With SevenNet-0 (machine-learned potential), we obtain for Sn₂Cd₂Se₃Te (P4/mmm, tetragonal) a ΔEf of -0.42 eV per atom.
With PET-OMat-S (machine-learned potential), we obtain for CrTi₃ZrN₅ (I4mm, tetragonal) (-0.8% biaxial strain in the (001) plane) an E_strain of 2.273 meV per atom and an average in-plane stress (tensile positive) of -4.574 GPa.
With PBE, we obtain for TaNb2PO10 (P4mm) (on the lattice of TaNb2VO10) (remark: doubtful: the gap is so narrow that the bands may be inverted) a mh* (harmonic average over directions) of 1.565 m0.
With PBEsol, we obtain for Fe₂AsSb (Amm2, orthorhombic) (+2% biaxial strain in the (001) plane) a magnetic moment per atom of 0.56 μB/atom.